{"compound": "rhodium(III) oxide(II)", "system": "(100) slab, 14.5 Å thick film", "method": "SCAN+rVV10", "remark": "doubtful: it includes the strain energy of another functional's geometry", "surface energy [J/m2]": 1.88}
{"compound": "Ga3NP2", "space_group": "Imm2", "system": "(010) surface, 10.9 Å film", "method": "PBEsol+D3(BJ)", "remark": "doubtful: it includes the strain energy of another functional's geometry", "surface energy [J/m2]": 1.21}
{"compound": "ordered SrAl0.75In0.25", "space_group": "Pm, monoclinic", "method": "HSE06", "calculated band gap [eV]": 0.00}
{"compound": "HfAuN", "space_group": "Pmmn, orthorhombic", "system": "(010) slab, 10.1 Å thick film", "method": "PBEsol", "work function [eV]": 4.08}
{"compound": "bcc Fe", "space_group": "Im-3m", "system": "Sb substituting for Fe, 1 in 32", "method": "AM05", "remark": "doubtful: it includes the strain energy of another functional's geometry", "substitution energy [eV]": 0.26}
{"compound": "In5Ge", "space_group": "Cmmm", "system": "(100) surface, 10.6 Å film", "method": "HSE03", "remark": "doubtful: it includes the strain energy of another functional's geometry", "surface energy [J/m2]": 0.29}
{"compound": "Mg14NbCu", "space_group": "P-6m2, hexagonal", "system": "neutral H interstitial defect (H_i), 48 atoms per supercell", "method": "r²SCAN", "density of states within about 0.4 eV of the Fermi level [states/eV per atom]": 0.432}
{"compound": "BaEu3Ti4O10", "space_group": "I4/mmm, tetragonal", "method": "HSE06", "magnetic moment [μB/atom]": 1.18}
{"compound": "KMnCl3 (potassium manganese chloride)", "space_group": "P4/mbm, tetragonal", "method": "PBEsol", "remark": "not the ground state", "volume [Å³/atom]": 23.9}
{"compound": "MgRhSb", "space_group": "F-43m, cubic", "method": "PBEsol", "remark": "without LO-TO splitting", "highest zone-center phonon [cm-1]": 249}
{"compound": "BaSbSe2F", "space_group": "P21/c, monoclinic", "system": "freestanding sheet, 1L", "method": "r²SCAN+D3(BJ)", "formation energy [eV/atom]": -1.90}
{"compound": "Ba6In2O", "space_group": "P21/c", "system": "neutral N interstitial, 36-atom cell", "method": "vdW-DF3-opt2", "density of states within about 0.4 eV of the Fermi level [states/eV per atom]": 0.941}
{"compound": "TiNb8", "space_group": "I4/mmm, tetragonal", "system": "Mo replacing Nb (Mo_Nb) (next to 6 Nb and 2 Ti), 1 of 24 replaced", "method": "PBEsol", "substitution energy [eV]": -0.25}
{"compound": "Pb2CdSe3", "space_group": "P-3m1, trigonal", "system": "(10-10) slab, 7.3 Å thick film", "method": "mBEEF", "ionization potential [eV]": 5.20}
{"compound": "perovskite zinc metagermanate", "space_group": "Pnma, orthorhombic", "system": "(100) slab, 7.6 Å thick film", "method": "r²SCAN+SOC", "electron affinity [eV]": 4.76}
{"compound": "ordered In0.2Ga0.8P0.2As0.8", "space_group": "Imm2, orthorhombic", "system": "(010) slab, 8.1 Å thick film", "method": "PBEsol+D3(BJ)", "electron affinity [eV]": 3.92}
{"compound": "CdAs2", "space_group": "I4122", "system": "Mn substituting for As, 1 in 16", "method": "PBEsol+SOC", "net spin moment of the cell [μB]": 3.998, "largest spin moment on one atom [μB]": 3.673, "largest orbital moment on one atom, in size [μB]": 0.024}
{"compound": "Y2CuGa", "space_group": "Fm-3m, cubic", "system": "(110) slab, 9.9 Å thick film", "method": "r²SCAN+SOC", "remark": "doubtful", "density of states within about 0.2 eV of the Fermi level [states/eV per atom]": 0.672}
{"compound": "BaTi2HfO6", "space_group": "Pmn21, orthorhombic", "system": "Y replacing Ba (Y_Ba), 1 of 4 replaced", "method": "SevenNet-0+D3(BJ) (machine-learned potential)", "substitution energy [eV]": -0.47}
{"compound": "SrMnP", "space_group": "P4/nmm, tetragonal", "system": "Cr replacing Mn (Cr_Mn), 1 of 8 replaced", "method": "r²SCAN", "net spin moment of the cell [μB]": 16.39}
{"compound": "NbNi8", "system": "(100) slab, roughly 11 Å in thickness, a {110} face of the cubic parent, outermost nickel substituted with copper", "method": "HSE06", "remark": "doubtful", "work function [eV]": 4.58}
{"compound": "ScNiC2", "space_group": "P4/nmm, tetragonal", "system": "(100) slab, 8.3 Å thick film", "method": "SG4", "work function [eV]": 3.63}
{"compound": "AuZn5", "space_group": "P-62m, hexagonal", "system": "(10-10) slab, 12.4 Å thick film", "method": "r²SCAN", "mean distance to the nearest neighbour [Å]": 2.616, "distance between the film's outermost nuclei [Å]": 10.76, "shortest distance between two atoms [Å]": 2.509}
{"compound": "CoNiSi", "space_group": "Pnma, orthorhombic", "system": "Pd replacing Si (Pd_Si), 1 of 8 replaced", "method": "r²SCAN", "density of states within about 0.4 eV of the Fermi level [states/eV per atom]": 0.541, "spin polarisation near the Fermi level [%]": -33.10, "net spin moment of the cell [μB]": 10.03, "largest spin moment on one atom [μB]": 1.343}